amorphous In-Ga oxide (In:Ga = 3:1), In atom (bonded to 5 O at 2.13 to 2.20 Å), defect-free, quenched sample 1 by r2SCAN with semicore states (remark: such values missed their lab check, which had only other elements; a learned potential made the glass) -> ¹¹⁵In C_Q 186 MHz
amorphous InGaZnO4 of low density (5.53 g/cm³), In atom (bonded to 5 O at 2.01 to 2.35 Å), defect-free, quenched sample 2 by r²SCAN (remark: such values missed their lab check, which had only other elements; a learned potential made the glass) -> ¹¹⁵In C_Q -373 MHz, EFG asymmetry parameter η 0.67
a-In-Ga-O (cation ratio In:Ga = 2:1), In atom (bonded to 6 O at 2.14 to 2.55 Å), defect-free, quenched sample 1 by r2SCAN with semicore states (remark: such values missed their lab check, which had only other elements; a learned potential made the glass) -> ¹¹⁵In C_Q -167 MHz
In-Ga-Zn oxide (amorphous, 2:1:2 metal atomic ratio), In atom (bonded to 5 O and 1 H; to 6 O without the defect; 2.05 Å from the defect) at an O vacancy holding two H (charge 0; as two H on metals; the missing O was bonded to 2 In and 2 Zn; nearest metals In at 2.2 Å, In at 2.2 Å, Zn at 2.6 Å, Zn at 3.1 Å and In at 3.7 Å) by r²SCAN (remark: such values missed their lab check, which had only other elements; a learned potential made the glass) -> ¹¹⁵In C_Q 147 MHz, EFG asymmetry parameter η 0.42
In-Ga-Zn oxide (amorphous, 3:1:2 metal atomic ratio), In atom (bonded to 6 O at 2.13 to 2.56 Å), defect-free, quenched sample 3 by HSE06 on r2SCAN geometries (remark: such values missed their lab check, which had only other elements; a learned potential made the glass) -> ¹¹⁵In C_Q 194 MHz
In-Ga-Zn oxide (amorphous, 2:2:1 metal atomic ratio), In atom (with a share of the trapped electrons; neighbours O at 2.18, 2.19, 2.22, 2.23 and 2.37 Å; nearest metal In at 2.79 Å; 2.87 Å from the defect) at interstitial H (charge -1; as a hydroxyl; nearest metals Zn at 2.4 Å, Zn at 2.5 Å, In at 2.8 Å, In at 2.9 Å and In at 2.9 Å) by LAK on r2SCAN geometries (remark: such values missed their lab check, which had only other elements; a learned potential made the glass; metals trap two of the electrons, and in HSE06 such forms are almost never as stable as charge +1; includes a lasting rearrangement of the glass) -> ¹¹⁵In C_Q -190 MHz, EFG asymmetry parameter η 0.56
a-In-Ga-O (cation ratio In:Ga = 1:2), In atom (neighbours O at 2.06, 2.06, 2.08 and 2.10 Å; nearest metal Ga at 3.09 Å; 3.54 Å from the defect) at an O vacancy (charge +2; the missing O was bonded to 4 In; nearest metals In at 2.0 Å, In at 2.2 Å, In at 2.5 Å, Ga at 3.2 Å and In at 3.5 Å) by HSE06 on r2SCAN geometries (remark: such values missed their lab check, which had only other elements; a learned potential made the glass; includes a lasting rearrangement of the glass; the sign means little, as η is near 1) -> ¹¹⁵In C_Q -197 MHz, EFG asymmetry parameter η 0.99
In-Ga-Zn oxide (amorphous, 10:1:1 metal atomic ratio), In atom (bonded to 6 O; 2.64 Å from the defect) at interstitial H (charge +1; as a hydroxyl; nearest metals Ga at 2.4 Å, In at 2.6 Å, In at 2.9 Å, In at 3.1 Å and In at 3.3 Å) by LAK on r2SCAN geometries (remark: such values missed their lab check, which had only other elements; a learned potential made the glass; includes a lasting rearrangement of the glass) -> ¹¹⁵In C_Q -245 MHz
In-Ga-Zn oxide (amorphous, 3:1:1 metal atomic ratio), In atom (bonded to 6 O; 3.38 Å from the defect) at interstitial H (charge -1; as H on metal; nearest metals Ga at 1.7 Å, In at 1.8 Å, Zn at 2.7 Å, In at 3.2 Å and In at 3.3 Å) by r²SCAN (remark: such values missed their lab check, which had only other elements; a learned potential made the glass; usually not the lowest form at this charge) -> ¹¹⁵In C_Q 171 MHz, EFG asymmetry parameter η 0.39
In-Ga-Zn oxide (amorphous, 4:2:3 metal atomic ratio), In atom (bonded to 6 O; 2.78 Å from the defect) at interstitial H (charge +1; as a hydroxyl; nearest metals Zn at 2.3 Å, Zn at 2.6 Å, Zn at 2.7 Å, In at 2.8 Å and In at 2.8 Å) by r²SCAN (remark: such values missed their lab check, which had only other elements; a learned potential made the glass) -> ¹¹⁵In C_Q 158 MHz, EFG asymmetry parameter η 0.61
a-In-Zn-O (cation ratio In:Zn = 1:5), In atom (bonded to 6 O at 2.16 to 2.52 Å), defect-free, quenched sample 1 by LAK on r2SCAN geometries (remark: such values missed their lab check, which had only other elements; a learned potential made the glass) -> ¹¹⁵In C_Q 209 MHz
a-In-Zn-O (cation ratio In:Zn = 2:1), In atom (bonded to 5 O; to 6 O without the defect; 2.10 Å from the defect) at an O vacancy holding one H (charge -1; as H on metal; the missing O was bonded to 3 In; nearest metals In at 1.5 Å, In at 2.1 Å, In at 2.4 Å, Zn at 2.4 Å and In at 3.6 Å) by LAK on r2SCAN geometries (remark: such values missed their lab check, which had only other elements; a learned potential made the glass; it may ionize in a larger cell; metals trap two of the electrons, and in HSE06 such forms are almost never as stable as charge +1; includes a lasting rearrangement of the glass) -> ¹¹⁵In C_Q -270 MHz
amorphous In-Ga-Zn oxide (In:Ga:Zn = 5:1:6), In atom (bonded to 5 O at 2.09 to 2.22 Å), defect-free, quenched sample 2 by HSE06 on r2SCAN geometries (remark: such values missed their lab check, which had only other elements; a learned potential made the glass; the sign means little, as η is near 1) -> ¹¹⁵In C_Q -156 MHz
In-Ga-Zn oxide (amorphous, 2:1:1 metal atomic ratio), In atom (bonded to 5 O; 2.96 Å from the defect) at interstitial H (charge -1; as H on metal; nearest metals Zn at 1.6 Å, Ga at 1.8 Å, In at 3.0 Å, In at 3.2 Å and Zn at 3.3 Å) by HSE06 on r2SCAN geometries (remark: such values missed their lab check, which had only other elements; a learned potential made the glass; usually not the lowest form at this charge) -> ¹¹⁵In C_Q 280 MHz
a-In-Zn-O (cation ratio In:Zn = 1:1), In atom (bonded to 6 O; 3.55 Å from the defect) at an O vacancy (charge +2; the missing O was bonded to 4 In; nearest metals In at 1.8 Å, In at 2.3 Å, In at 2.7 Å, In at 2.7 Å and In at 3.4 Å) by HSE06 on r2SCAN geometries (remark: such values missed their lab check, which had only other elements; a learned potential made the glass; the structure isn't a minimum in HSE06; includes a lasting rearrangement of the glass) -> ¹¹⁵In C_Q 224 MHz
a-In-Ga-O (cation ratio In:Ga = 1:1), In atom (neighbours O at 2.04, 2.06, 2.09 and 2.23 Å; H at 1.87 Å; nearest metal Ga at 3.00 Å; 1.87 Å from the defect) at an O vacancy holding one H (charge +1; as H on metal; the missing O was bonded to 3 In; nearest metals In at 2.0 Å, In at 2.1 Å, In at 2.5 Å, Ga at 3.2 Å and In at 3.5 Å) by LAK on r2SCAN geometries (remark: such values missed their lab check, which had only other elements; a learned potential made the glass) -> ¹¹⁵In C_Q 248 MHz, EFG asymmetry parameter η 0.21